* bare TiSi2 (001) substrate (C54 phase), Ge atom (bonded to 4 H, and to 2 Si and 2 Ti of the surface) of intact adsorbed GeH4, coverage 0.64 × 10¹⁴ cm⁻²: r²SCAN+rVV10 (remark: the thin slab distorts; the surface is metastable, as it has a lower form; partly dissociated, with a bond stretched by over 18%; at best metastable, as a reacted form is lower) shortest Ge–H bond length 1.54 Å, longest Ge–H bond length 1.80 Å, distance from adsorbate Ge to the bonded surface Si atom 2.68 Å, distance from adsorbate Ge to the bonded surface Ti atom 2.99 Å, z coordinate relative to the highest non-hydrogen atom of the slab without adsorbate 2.0 Å